First-principles data

ωB97M-V with measured sublimation enthalpies and rev-vdW-DF2's formation energy of the solid run on reaction 5 Ti(CH3)2Cp2(g) + 9 SiH2I2(g) → Ti5Si3(s) + 10 CpH(g) + 6 SiHI3(g) + 5 C2H4(g) + 6 H2(g) (remark: this method missed its lab check) finished: reaction enthalpy at 298 K = 4.91 eV
r²SCAN run on TiSi2 (titanium disilicide) [Fddd, orthorhombic], free-standing 1.24 nm thick (010) film, axes labelled so that a is shortest and c longest, 18-layer slab, both surfaces Si-terminated, cut plane 0.72 Å above the next Ti layer, 4.9 H atoms/nm² in an ordered overlayer on the upper surface, T = 300 K, transport along [100], atomic-sphere projection finished: fraction of the ballistic conductance carried by the adsorbed H atoms = 0.3 %, proportion of the total ballistic conductance G_bal in atomic plane 1 from the top (a plane of silicon) = 1.3 %, proportion of the total ballistic conductance G_bal in atomic plane 2 from the top (a plane of titanium) = 16.3 %, proportion of the total ballistic conductance G_bal in atomic plane 3 from the top (a plane of silicon) = 1.2 %, proportion of the total ballistic conductance G_bal in atomic plane 4 from the top (a plane of silicon) = 1.2 %, proportion of the total ballistic conductance G_bal in atomic plane 5 from the top (a plane of titanium) = 10.8 %
r2SCAN on r2SCAN+rVV10 geometries run on (101) surface of α-cristobalite SiO2 with a single-silanol density of 4.9 nm⁻², surface O atom (bonded to Si, and to Y of the adsorbate; 0.2 Å below the adsorbate-free surface's top heavy atom) beside the adsorbed product of the step O-Y(MeCp)2* + O3 → O-Y(MeCp)(MeCpO3)* (earlier: Y(MeCp)3 binds at O-H and loses MeCp as MeCpH), adsorption density 0.61 nm⁻² (remark: the product may have lower forms) finished: ground-state Bader charge of O = -1.55 e, QTAIM charge of O in the presence of the core hole, including the hole's charge = -0.87 e
RPBE on rescaled r2SCAN geometries run on MoSi2 (molybdenum disilicide) [I4/mmm, tetragonal], cleavage through a sheet of Nb on Mo sites in the (001) plane, C11b-type structure, Nb coverage 2.44 nm⁻² (1 per 4 in-plane primitive cells), neutral supercell, cut across a 1.33 Å interplanar gap, both faces Si-terminated (remark: not checked against measurements) finished: segregation energy per Nb atom from the bulk to the relaxed fracture surface (negative for an embrittler) = -0.35 eV, change in relaxed work of separation ΔW_sep/W_sep,0 relative to the pure crystal = -3.1 %, energy per unit cross-sectional area to cleave into two relaxed surfaces = 4.21 J/m^2
PBEsol ΔSCF on r2SCAN+rVV10 geometries run on hydroxylated (001) face of monoclinic-phase HfO2 bearing 7.6 bridging OH groups per square nanometer, F atom (bonded to C; F-C 1.34 Å; one of 3 alike) of intact adsorbed hexafluoroacetylacetone (enol), adsorption density 0.95 nm⁻² (remark: its lab check passed, but had no case like this; at best metastable, as a reacted form is lower) finished: BE(F 1s) relative to E_vac of the surface prior to adsorption (single-line experimental calibration) = 693.10 eV
r²SCAN run on a-InGaZnO4 (cooling rate 3 K/ps), O atom (bonded to 4 In; 3.78 Å from the defect) at an O vacancy (charge 0; the missing O was bonded to 2 In and 2 Zn; nearest metals In at 1.9 Å, In at 1.9 Å, Zn at 2.2 Å, Zn at 2.3 Å and Ga at 3.4 Å) (remark: such values missed their lab check; a learned potential made the glass) finished: ¹⁷O C_Q = 1.48 MHz, EFG tensor asymmetry = 0.49
r²SCAN run on Al3Sc (scandium trialuminide) [Pm-3m, cubic], AuCu₃-type structure, shear strain on (110) in [001], with all other stresses allowed to relax finished: length of the most stretched Al–Sc bond at 0% shear strain = 2.887 Å, length of the most stretched Al–Sc bond at 1.4% shear strain = 2.902 Å, length of the most stretched Al–Sc bond at 3.5% shear strain = 2.924 Å, length of the most stretched Al–Sc bond at 7% shear strain = 2.965 Å, length of the most stretched Al–Sc bond at 10.5% shear strain = 3.009 Å, length of the most stretched Al–Sc bond at 14% shear strain = 3.056 Å
HISS run on interstitial hydrogen in amorphous indium aluminum oxide (In:Al = 2:1) (remark: a learned potential made the glass; not checked against measurements; only 6 of 12 sites gave a value; in r2SCAN it would probably ionise first at most sites; a larger cell would probably lower r2SCAN's barrier at some sites) finished: std. dev. over sites of the lowest single-hop barrier, H from metal to hydroxyl, charge -1 = 0.28 eV
HSE06-D3(BJ)//r2SCAN+rVV10 run on otherwise H-passivated Si(001)-(2 × 1) surface, reaction CH3* + H* → CH4(g) (recombinative desorption) at facing atoms of two dimer rows (Si-CH3 and Ge-H), A_cell = 2.36 nm² (remark: its k-points omit Γ, so the gap may be too wide) finished: position of the reacted slab's lowest empty electronic state relative to E_vac after release of any product gas = -3.91 eV
RPBE//r2SCAN+rVV10 run on OH- and H-covered GaAs(110), each outermost Ga bearing one OH and each outermost As one H, reaction O-H* + WF6 → O-WF5* + HF (first ligand exchange), in-plane supercell area 1.35 nm² (remark: r2SCAN+rVV10 missed its lab check on barriers) finished: transition-state energy relative to the adsorbed state = 0.79 eV, saddle-point energy relative to the separated reactants = 1.19 eV, activation energy of the reverse reaction starting from the adsorbed products = 1.73 eV, energetic span of the reaction path, desorption included (largest rise from any state to a later one) = 1.19 eV
LAK on r2SCAN geometries run on a-InZnO (In:Zn = 1:2), O atom (bonded to 1 In and 3 Zn at 1.92 to 2.10 Å), quenched sample no. 4, free of defects (remark: such values missed their lab check; a learned potential made the glass) finished: ¹⁷O C_Q = 2.01 MHz
r2SCAN+rVV10 run on slab model of the orthorhombic Pca21 Hf0.5Zr0.5O2 (010) surface (free-standing, 6 cation layers), polar axis c, Hf and Zr in alternate planes, 2×1 cell, bare, doped with 2 Y for Hf and 1 O vacancy per 53 Å² cell, dopants in the outermost cation layer (remark: not checked against measurements) finished: average effective coordination number of Y = 5.0, ⟨d_bond⟩ of Y = 2.194 Å, average Bader effective charge of Y = 2.18 e, shortest interatomic distance d(Y–Y) = 3.54 Å, min. V_O–Y spacing = 2.10 Å, mean bond-vector change far from the dopant atoms = 0.01 Å
HSE06 ΔSCF on r2SCAN+rVV10 geometries run on hydroxyl-covered anatase TiO2(001) with a terminal OH density of 4.7 × 10¹⁴ cm⁻², C atom (in C4H8O; bonded to H, O and C, and to O of the surface) of reacted butanal (turned into C4H9O2 (with OH from the slab, on Ti)), adsorption density 0.78 nm⁻² (remark: the real surface's full reconstruction is left out; other products may be lower) finished: BE(C 1s) relative to E_vac of the surface prior to adsorption (single-line experimental calibration) = 293.37 eV
optB88-vdW//rev-vdW-DF2 run on CH4 adsorbed on Al/Co-terminated CoAl(110) precovered with 7.7 CH3 per nm², 0.91 nm² cell (remark: the same calculation in rev-vdW-DF2 missed its lab check on clean surfaces) finished: adsorbate binding energy (negative = attractive) = -0.19 eV, ΔΔE_ads vs. clean surface (positive = weaker binding) = -0.04 eV
harmonic transition-state theory on rev-vdW-DF2 run on the reaction Ti(CH3)(NH3)Cp2* → Ti(CH3)Cp2* + NH3* on N/Ti-terminated TiN(100) (remark: this method missed its lab check on barriers) finished: log10 of the forward rate coefficient in s⁻¹ at 200 °C = 10.3, log10 of the forward rate coefficient in s⁻¹ at 300 °C = 10.9, log10 of the forward rate coefficient in s⁻¹ at 400 °C = 11.3, log10(k_rev/s⁻¹) at 300 °C, per site at unit coverages = 1.5
HSE06//r2SCAN+rVV10 run on slab of AlN(0001) passivated with OH on ¾ of its uppermost Al atoms and H2O on the remaining ¼, at an added HCl coverage of 2.0 per nm², 1.00 nm² slab cell (remark: a rebuilt layer, which a real surface needn't reach; the polar slab has an unscreened field; the starting surface has a lower form) finished: valence-band maximum (VBM) of the upper half-slab on the absolute vacuum scale = -8.11 eV, lowest unoccupied state in the upper half of the slab, referenced to the vacuum level = -2.80 eV
HSE06 run on silicon-I, In_Si-S_Si associate, charge 0, spin 1/2, about C3v symmetry, nucleus: Si with 4 Si at 2.35 to 2.37 Å, 3.76 Å from the atom with the most spin, mean of 6 alike (remark: probably depends on the cell's size; the isotropic part lacks core polarization) finished: smallest-magnitude principal value of the ²⁹Si hyperfine tensor = -17.3 MHz, ²⁹Si principal hyperfine coupling constant (intermediate in magnitude) = -18.4 MHz, largest-magnitude principal value of the ²⁹Si hyperfine tensor = -20.7 MHz
r2SCAN ΔSCF on r2SCAN+rVV10 geometries run on hydroxylated (0001) surface of wurtzite ZnO with 5.6 bridging OH groups per nm², Zn atom (in C2H5OZn; bonded to O, and to 2 O of the surface) of the adsorbed product of the step O-ZnEt* + H2O2 → O-Zn(OEt)* + H2O (earlier: ZnEt2 binds at O-H and loses Et as C2H6), adsorption density 0.92 nm⁻² (remark: its lab check passed, but had no case like this; the slab has an unscreened polarization field; the slab's own field lowers the top's lines by roughly 0.2 eV against the substrate's; the product may have lower forms) finished: Zn 2p3/2 BE shift from the substrate signal = 0.42 eV, Zn 2p3/2 initial-state shift vs. the substrate line = 0.26 eV
HSE06 band edges on the r2SCAN+rVV10 line-up run on a shorted capacitor of wurtzite ZnO (0001) between V-ended VN(111) electrodes, 8 cation planes thick, rock-salt VN strained to fit the film, single domain (remark: this method missed its lab check; an electrode reconstructed; an interface reacted; carriers spilled into the film in r2SCAN+rVV10, so barriers and fields reflect a pinned band edge, not the interface) finished: electron barrier height for polarization directed away from the interface = -0.60 eV, n-type Schottky barrier with polarisation pointing towards the interface = 0.67 eV, E_F − E_V at the interface that the polarisation points away from = 3.14 eV, φ_Bp at the interface where P points from the film into the electrode = 1.88 eV
HSE06 ΔSCF on r2SCAN+rVV10 geometries run on β-Si3N4 (0001) surface without adsorbates, C atom (bonded to 2 H and C, and to N of the surface) of intact adsorbed C2H4, adsorption density 0.67 nm⁻² (remark: not checked against measurements; the surface is metastable, as it has a lower form) finished: chemical shift ΔE_b of the carbon 1s binding energy relative to carbon bonded to 2 hydrogen atoms and to carbon in C2H4 vapour = 0.63 eV
r²SCAN run on C_O + H near the interface of amorphous HfO2 on amorphous In2O3, z = 2.3 Å into amorphous In2O3, with z = 0 at interface 1 (remark: one site in one model; shallow levels aren't counted; the passivant doesn't stay bonded at the defect; includes a wider rearrangement of the stack; its depth differs with its charge) finished: equilibrium charge state over the entire bandgap of amorphous In2O3 = 7 e
optB86b-vdW run on a bilayer of HfSSe (Se-Hf-S from the bottom) on HfSSe (S-Hf-Se from the bottom) sliding from AbC AcB to AbC BaC stacking, sites lettered from the bottom, anions in capitals (remark: the same calculation in r2SCAN+rVV10 missed its lab check; sensitive to the choice of valence shells) finished: shear soliton width (Frenkel-Kontorova model) = 4.39 nm
r2SCAN-D4/SMD//B3LYP-D4 with no outer waters run on aqueous conversion of [Au(C10H13N2O8)(OH)]⁻ (distorted square pyramidal, singlet, ligand bound by 2 amine N and 2 carboxyl O, protonated at carboxyl O) to [Au(C10H12N2O8)]⁻ (square planar, singlet, ligand bound by 2 amine N and 2 carboxyl O), balanced by liquid water; ligand, in any protonation state: ethylenediaminetetraacetate (remark: not checked against measurements) finished: Gibbs energy change under standard-state conditions at 25 °C = -7.5 kJ mol⁻¹
HISS run on V_O filled by one H in amorphous In-Sn-O, In:Sn = 1:1 (remark: a learned potential made the glass; not checked against measurements) finished: std. dev. over sites of the lowest single-hop barrier, H from metal to hydroxyl, charge +1 = 0.23 eV